Computed values

Q: What does rVV10 give for Cu2TeBr6 (space group R-3) (remark: without LO-TO splitting)?
A: The maximum zone-center phonon frequency (no LO-TO splitting) is 193 1/cm.

Q: What does SevenNet-l3i5 (machine-learned potential) give for orthorhombic AlIn5As3Sb3 (space group Amm2, No. 38) (remark: without LO-TO splitting)?
A: The maximum zone-center phonon frequency (no LO-TO splitting) is 184 1/cm.

Q: What does PBEsol give for rhombohedral GaHf2N (space group R3m, No. 160) (remark: without LO-TO splitting)?
A: The maximum zone-center phonon frequency (no LO-TO splitting) is 545 1/cm.

Task: estimate the PET-MAD-S 1.6+D3(BJ) (machine-learned potential) result for rhombohedral HgCd3S2Se2 (space group R3m, No. 160) (remark: without LO-TO splitting).
Answer: maximum zone-center phonon frequency (no LO-TO splitting) 286 1/cm

Q: What does PBEsol give for Ti3Nb2C2N3 (space group I4/mmm) (remark: without LO-TO splitting)?
A: The maximum zone-center phonon frequency (no LO-TO splitting) is 659 1/cm.

Task: estimate the PBEsol result for cubic TiYF6 (space group Fm-3m, No. 225) (remark: without LO-TO splitting).
Answer: maximum zone-center phonon frequency (no LO-TO splitting) 610 1/cm

Q: What does PBEsol give for trigonal CrLiCs2Br6 (space group P-3m1, No. 164) (remark: without LO-TO splitting)?
A: The maximum zone-center phonon frequency (no LO-TO splitting) is 336 1/cm.

Task: estimate the SevenNet-0 (machine-learned potential) result for Sc2Pd2Ga (space group Immm) (remark: without LO-TO splitting).
Answer: maximum zone-center phonon frequency (no LO-TO splitting) 215 1/cm

Q: What does PBEsol give for tetragonal AlFe5Mn2 (space group I4/mmm, No. 139) (remark: without LO-TO splitting)?
A: The maximum zone-center phonon frequency (no LO-TO splitting) is 377 1/cm.

Task: estimate the PET-OMAD-S (machine-learned potential) result for TlSe-type InKS2 (space group I4/mcm, No. 140) (remark: without LO-TO splitting).
Answer: maximum zone-center phonon frequency (no LO-TO splitting) 333 1/cm

Q: What does PBEsol give for cubic SnAgSb (space group F-43m, No. 216) (remark: without LO-TO splitting)?
A: The maximum zone-center phonon frequency (no LO-TO splitting) is 112 1/cm.

Q: What does PET-OMAD-S (machine-learned potential) give for rhombohedral ZnPd4Sc2Y (space group R-3m, No. 166) (remark: without LO-TO splitting)?
A: The maximum zone-center phonon frequency (no LO-TO splitting) is 227 1/cm.

Q: What does PBEsol give for trigonal Cu2CaAs2 (space group P-3m1, No. 164) (remark: without LO-TO splitting)?
A: The maximum zone-center phonon frequency (no LO-TO splitting) is 223 1/cm.

Task: estimate the r2SCAN result for orthorhombic Co3FeGe (space group Cmcm, No. 63) (remark: without LO-TO splitting).
Answer: maximum zone-center phonon frequency (no LO-TO splitting) 292 1/cm

Q: What does PBEsol give for monoclinic SbGaS2Te (space group Cc, No. 9) (remark: without LO-TO splitting)?
A: The maximum zone-center phonon frequency (no LO-TO splitting) is 356 1/cm.

Q: What does PET-OMat-S (machine-learned potential) give for CrMnAl2 (space group P4mm) (remark: without LO-TO splitting)?
A: The maximum zone-center phonon frequency (no LO-TO splitting) is 416 1/cm.

Q: What does MACE-MPA-0 (machine-learned potential) give for VCu2 (space group P6/mmm) (remark: without LO-TO splitting)?
A: The maximum zone-center phonon frequency (no LO-TO splitting) is 249 1/cm.

Task: estimate the PBEsol result for monoclinic IrTi2Ge2 (space group C2/m, No. 12) (remark: without LO-TO splitting).
Answer: maximum zone-center phonon frequency (no LO-TO splitting) 280 1/cm

Q: What does PBEsol give for YScCu (space group I4mm) (remark: without LO-TO splitting)?
A: The maximum zone-center phonon frequency (no LO-TO splitting) is 183 1/cm.

Q: What does PET-MAD-S 1.6 (machine-learned potential) give for cubic AlIrZrMg (space group F-43m, No. 216) (remark: without LO-TO splitting)?
A: The maximum zone-center phonon frequency (no LO-TO splitting) is 330 1/cm.

Task: estimate the PET-MAD-S 1.6 (machine-learned potential) result for monoclinic AgScF4 (space group P2_1/c, No. 14) (remark: without LO-TO splitting).
Answer: maximum zone-center phonon frequency (no LO-TO splitting) 565 1/cm

Task: estimate the PBEsol result for CaBi2O6 (space group P-31m) (remark: without LO-TO splitting).
Answer: maximum zone-center phonon frequency (no LO-TO splitting) 560 1/cm

Q: What does r2SCAN give for rhombohedral Ni5PdCo (space group R3m, No. 160) (remark: without LO-TO splitting)?
A: The maximum zone-center phonon frequency (no LO-TO splitting) is 286 1/cm.

Task: estimate the EAM (force field) result for tetragonal Au3Mg5 (space group I4/mcm, No. 140) (remark: without LO-TO splitting).
Answer: maximum zone-center phonon frequency (no LO-TO splitting) 540 1/cm

Q: What does PBEsol give for tetragonal Pt7ZrSi2 (space group I4/mmm, No. 139) (remark: without LO-TO splitting)?
A: The maximum zone-center phonon frequency (no LO-TO splitting) is 415 1/cm.

Task: estimate the PBEsol result for orthorhombic Mo2WNb3 (space group Imma, No. 74) (remark: without LO-TO splitting).
Answer: maximum zone-center phonon frequency (no LO-TO splitting) 256 1/cm

Task: estimate the SevenNet-l3i5 (machine-learned potential) result for tetragonal SnNi2Y2 (space group P4/mbm, No. 127) (remark: without LO-TO splitting).
Answer: maximum zone-center phonon frequency (no LO-TO splitting) 200 1/cm

Task: estimate the PET-OMAD-S (machine-learned potential) result for monoclinic Pt3SSe3Te2 (space group Cm, No. 8) (remark: without LO-TO splitting).
Answer: maximum zone-center phonon frequency (no LO-TO splitting) 310 1/cm

Q: What does PBEsol give for rhombohedral InCu2IrSc4 (space group R-3m, No. 166) (remark: without LO-TO splitting)?
A: The maximum zone-center phonon frequency (no LO-TO splitting) is 250 1/cm.

Q: What does PBEsol give for monoclinic TiNb5C6 (space group C2/m, No. 12) (remark: without LO-TO splitting)?
A: The maximum zone-center phonon frequency (no LO-TO splitting) is 676 1/cm.

Task: estimate the PBEsol result for monoclinic InCuY4 (space group P2_1/m, No. 11) (remark: without LO-TO splitting).
Answer: maximum zone-center phonon frequency (no LO-TO splitting) 190 1/cm

Q: What does PET-OMat-S (machine-learned potential) give for tetragonal Ga4Co3Mn (space group P4/mmm, No. 123) (remark: without LO-TO splitting)?
A: The maximum zone-center phonon frequency (no LO-TO splitting) is 248 1/cm.